Within PET-MAD-S 1.6 (machine-learned potential), GeCSi6 [Cmm2] is found to have a volume of 18.8 Å³/atom.